Calculated properties

Mn2BeMgTe4 (#8), +4.5% uniaxial strain along [010] by r2SCAN => CBM effective mass 1.94 m_0
Sc2S2Te (Immm), +1.5% biaxial strain in the (001) plane by GLLB-SC => CBM effective mass 0.68 m_0